Computed values

Compound	Space group	Functional	Remark	Formation energy [eV/atom]
Hf2W7	P-3m1	PET-OMat-S (machine-learned potential)	-	0.02
gamma-MoNi3	-	DFT (LDA)	doubtful: it includes the strain energy of another functional's geometry	-0.14
NaCaAs	F-43m, #216	PBEsol+D3	-	-0.93
Rh3MnAs4	Pm	DFT (PBEsol)	-	-0.46
HfTaZr	Imma, #74	DFT (r2SCAN)	-	0.31
VRh7	P-6m2, #187	DFT (r2SCAN)	-	-0.19
YNi3Si2	P6/mmm, #191	DFT (r2SCAN)	-	-0.73
La2Pd2In	P4/mbm, #127	DFT (r2SCAN)	-	-0.91
Mo2SSe3	P3m1, #156	rev-vdW-DF2	-	-0.76
ZnCoAl4O8	F-43m	r²SCAN+rVV10	-	-2.86
V2MoWS8	Pmm2, #25	r²SCAN+rVV10	doubtful: it includes the strain energy of another functional's geometry	-1.03
TaSn4S6Se4	P3m1	BEEF-vdW	-	-0.46
Ti5Pb	Cmmm, #65	hybrid DFT (HSE06)	-	-0.07
VPt4Si5	P3m1, #156	r²SCAN+SOC	-	-0.50
W3NbSe8	P-6m2	DFT (r2SCAN)	doubtful: it includes the strain energy of another functional's geometry	-0.69
Cs2Rb2Cu2PAs	Pm, #6	DFT (r2SCAN)	-	-0.41
GaIn4As2Sb3	I-4m2, #119	DFT (r2SCAN)	-	-0.26
Mg5Zr4	I4/mmm, #139	DFT (r2SCAN)	-	0.01
UCoSb2	P4/nmm, #129	DFT (LDA)	not the ground state; doubtful	-0.22
In4Al3As4Sb3	R3m, #160	DFT (r2SCAN)	-	-0.34
MoRu2RhAl2	P4mm	DFT (PBEsol)	-	-0.53
Sc4AsTe4	C2/m, #12	MS1	-	-1.34
Ta3Co7NiAl	P3m1, #156	hybrid DFT (HSE06)	doubtful	-0.18
NaCdCO3F	P-6m2, #187	DFT (PBEsol)	-	-1.71